Simulation summary

r2SCAN gives an In atom (with a share of the trapped electrons; neighbours O at 2.10, 2.14, 2.16 and 2.55 Å; nearest metal Ga at 2.70 Å; 3.01 Å from the defect) at interstitial H (charge -1; as a hydroxyl; nearest metals Zn at 2.4 Å, Zn at 2.4 Å, Ga at 2.7 Å, In at 3.0 Å and Zn at 3.4 Å) in InGaZnO4 (amorphous, low density, 5.24 g/cm³) (remark: a learned potential made the glass; metals trap two of the electrons, and in HSE06 such forms are almost never as stable as charge +1; includes a lasting rearrangement of the glass) a Δns in the atomic sphere relative to the same atom without the defect of 0.14. DD-PBE0 on HSE06 geometries gives the Sb(Si)–Zn(Si) complex in diamond cubic silicon (Fd-3m, no. 227) (0 charge state, S = 1/2, symmetry close to Cs) (remark: probably depends on the cell's size) a total antimony spin population of 0.01 electrons, a total silicon spin population of 0.89 electrons and a total zinc spin population of 0.10 electrons. rev-vdW-DF2//r2SCAN+rVV10 predicts that the reaction Ru(EtCp)2 → C14H17Ru* + H* (by C-H scission; Ru(EtCp)2 = bis(ethylcyclopentadienyl)ruthenium) at a full inhibitor layer of ethanol (bound by EtOH → C2H5O* + ½ H2; 6.7 per nm²), less one molecule per cell, on clean W(110) (lateral cell area: 1.48 nm²) (remark: not checked against measurements; the reference layer relaxed to a lower form) has a transition-state energy referenced to the reactants at infinite separation of 1.12 eV, a ΔE‡ (from the adsorbed state) of 1.62 eV, an ETS(inhibited) − ETS(uninhibited), each at its best site of 4.57 eV and an energy of the adsorbed products relative to the separated reactants of 0.49 eV. HISS gives vacant O site near the boundary between SiO2 and GaN(1-100) (layer: amorphous SiO2, distance from interface 2: 4.3 Å, bonded atoms: 2 Si) (remark: one site in one model; not converged with the cell's size; the same calculation in HSE06 missed its lab check) a +2/0 trap level above the GaN valence band edge of 2.70 eV.